Calculated properties

Q: What does r²SCAN+U give for Fr₄Mn₃F₁₀ [No. 139]?
A: The hole effective mass m_h* in the (001) plane is 30 mₑ and the c-axis hole mass m_h,c is 29 mₑ.